Computed values

Task: estimate the r²SCAN with hybrid band edges result for an a-Ti$_{0.8}$Be$_{0.2}$O$_{1.8}$ gate dielectric on 4H-SiC (remark: a learned potential made the glass).
Answer: valence-edge offset (barrier for holes from the semiconductor into the insulator) 1.98 eV

Q: What does r²SCAN with HSE06 band edges give for a film of crystalline NbScC$_{2}$ on a-Al$_{2}$O$_{3}$, interfacial oxygen 4.5 nm⁻² (remark: a learned potential made the glass; doubtful)?
A: The E$_{F}$ − E$_{v}$ at the interface is 4.60 eV.

Q: What does r²SCAN with HSE06 band edges give for Zr3Ba on amorphous HfO2 (remark: a learned potential made the glass; doubtful)?
A: The E$_{F}$ − E$_{v}$ at the interface is 4.536 eV.

Q: What does r²SCAN with HSE06 band edges give for a film of Pt$_{3}$Rh on a-HfO$_{2}$ (remark: a learned potential made the glass; doubtful)?
A: The E$_{F}$ − E$_{v}$ at the interface is 2.813 eV.